First-principles data

orthorhombic Ir₅Pt (space group Cmmm, no. 65), (100) slab, film thickness 3.8 Å
functional: HSEsol
work function Φ: 6.03 eV

6H-BaRuO₃, S atom occupying an O lattice site (site 2 of 2), 1 in every 18 substituted
functional: SevenNet-0 (machine-learned potential)
substitution energy E_sub: 2.28 eV

tetragonal GaAlPSb (space group P4̄m2, no. 115), neutral P-on-Ga antisite, 32 atoms per supercell
functional: HSEsol
remark: doubtful
M_tot per cell: 0.252 μB
largest on-site spin moment: 0.044 μB

Fe4Co3Pd (space group I4/mmm), Rh substituting for Co (next to 4 Co and 8 Fe), 1 in 12
functional: MACE-MPA-0 (machine-learned potential)
remark: doubtful: it relaxed to a cell whose proportions differ from the given one's by over 8%
substitution energy E_sub: 0.15 eV

LaZnAl (space group Pnma), neutral Al-on-Zn antisite, 24-atom cell
functional: vdW-DF3-opt1
electronic density of states near the Fermi level (within about 0.4 eV): 0.615 states/eV per atom

trigonal Pt₂Al₃ (space group P3̄m1, no. 164), Sn atom occupying an Al lattice site (11-fold site), 1 in every 27 substituted
functional: r²SCAN
substitution energy E_sub: 1.47 eV

orthorhombic SnSi₄C₃Ge₂ (space group Imm2, no. 44), atomically thin sheet, 2-layer-thick film
functional: rev-vdW-DF2
remark: doubtful
work function Φ: 4.31 eV

HfTiTaPd (space group P4mm)
functional: r2SCAN+SOC
calculated electronic band gap: 0.00 eV

orthorhombic MgRhCo₂C (space group Pmmm, no. 47)
functional: PBEsol+DMFT
max. long-lived d moment (PM state): 0.525 μB
maximum short-time (τ = 0) d-shell moment: 1.479 μB

orthorhombic Ca₂AgCu₄Ga₃ (space group C222, no. 21), Al atom occupying a Ga lattice site (5-fold site), 1 in every 9 substituted
functional: HSE
electronic density of states near the Fermi level (within about 0.4 eV): 0.360 states/eV per atom

W3MoMn8 (space group P3m1), neutral W-on-Mn antisite (site 4 of 4), 36-atom cell
functional: BEEF-vdW
electronic density of states near the Fermi level (within about 0.4 eV): 1.263 states/eV per atom

monoclinic Pd₅Se₄ (space group P2₁/c, no. 14)
functional: PET-OMAD-S (machine-learned potential)
bulk modulus K: 118 GPa

TiSnS3Se (space group P3m1), neutral O interstitial, 36-atom cell, from the pure elements
functional: SevenNet-l3i5+D3(BJ) (machine-learned potential)
formation energy E_f: -0.95 eV

BaO8Cl2 (space group Fddd), neutral Ba vacancy, 44-atom cell, from the pure elements
functional: r²SCAN
formation energy E_f: 12.50 eV

CaY2Au3 (space group P4/mmm), (110) surface, 10.1 Å film
functional: r2SCAN+SOC
surface energy per unit area: 0.95 J/m2

Fr2ScAgCl6 (space group Fm-3m), (110) surface, 14.7 Å film
functional: HSE
mean NN distance: 2.748 Å
height difference between the highest and lowest nuclei in the film: 14.68 Å
shortest nearest-neighbor distance: 2.376 Å

monoclinic Hg₂Zn₃Se₂STe₂ (space group Cm, no. 8)
functional: Stillinger-Weber (force field)
vt (polycrystal): 1.940 km/s
θD from the mean sound velocity: 217.8 K

monoclinic Mg₂TaN₃ (space group C2/c, no. 15)
functional: HSEsol
calculated electronic band gap: 2.62 eV

KNa2CrO4 (space group I-42m), (100) surface, 5.7 Å film
functional: r2SCAN+rVV10
largest on-site spin moment: 0.805 μB

monoclinic Cr₂AgS₄ (space group C2/m, no. 12)
functional: GGA-PBEsol
magnetic moment: 0.71 Bohr magnetons per atom

orthorhombic Pd₈Ga₂Ge (space group Immm, no. 71)
functional: PET-OMAD-S (machine-learned potential)
remark: without LO-TO splitting
highest Γ-point phonon frequency: 229 cm⁻¹

tetragonal Ti₄IrRh (space group P4/mmm, no. 123), (101) slab, film thickness 5.8 Å
functional: optB88-vdW
calculated electronic band gap: 0.00 eV

Bi2Te2Se (space group P21/m), (010) surface, 8.7 Å film
functional: GGA-PBEsol
remark: doubtful: the cells may differ in a second way, such as a distortion that only some of them made, so their differences needn't come from the stated change
IP: 5.32 eV

tetragonal BaPt₂Ga₂ (space group I4/mmm, no. 139), neutral Pt-on-Ga antisite, 25 atoms per supercell
functional: GGA-PBEsol
electronic density of states near the Fermi level (within about 0.4 eV): 0.526 states/eV per atom

CsRbV2N4 (space group F-43m)
functional: HSEsol
V/N: 17.1 Å³/atom

trigonal Cu₄Zn₃Al₂ (space group P3̄m1, no. 164), (101̄0) slab, film thickness 3.6 Å
functional: HSE
work function Φ: 3.76 eV

stibnite Sb₂S₃, Cu atom occupying a Sb lattice site (5-fold site), 1 in every 16 substituted
functional: r2SCAN+rVV10
cell parameter a: 11.48 Å
b-axis lattice constant: 3.806 Å
c lattice constant: 11.18 Å
average bond length at the dopant site (5 nearest neighbors): 2.400 Å
change in cell volume per atom: -1.023 %

tetragonal SiSn (space group I4̄m2, no. 119), Ga atom occupying a Sn lattice site (next to 4 Sn), 1 in every 25 substituted
functional: MS-PBEl
electronic density of states near the Fermi level (within about 0.4 eV): 0.107 states/eV per atom

trigonal AuPd₂InSn₂ (space group P3̄m1, no. 164), (101̄0) slab, film thickness 7.9 Å
functional: HSE
remark: doubtful: it includes the strain energy of another functional's geometry
surface energy per unit area: 0.56 J/m2

monoclinic Ti₅MnIr₆ (space group P2/m, no. 10)
functional: GGA-PBEsol
remark: not the ground state
lowest q = 0 optical phonon frequency ν_opt (minus sign if imaginary): 52.77 cm⁻¹

La5AgIn4 (space group P4/mmm), (110) surface, 10.4 Å film
functional: r2SCAN+SOC
remark: doubtful: it includes the strain energy of another functional's geometry
surface energy per unit area: 0.76 J/m2

monoclinic Cs₃KNa₂As₂ (space group C2/m, no. 12)
functional: r2SCAN-L
calculated electronic band gap: 0.26 eV